We ran DD-PBE0 on HSE06 geometries on Sr on La's site next to interstitial H in hexagonal La2O3 (space group P-3m1) (charge -1, spin 1/2, about Cs symmetry, nucleus: La with 7 O at 2.32 to 2.81 Å, 4.76 Å from the atom with the most spin) (remark: this charge is never the stable one; the isotropic part lacks core polarization) and found that its isotropic HFCC for lanthanum-139 is 23.3 MHz and its ¹³⁹La dipolar hyperfine term A$_{dip}$ (A∥ = A$_{iso}$ + 2A_dip) is 3.56 MHz.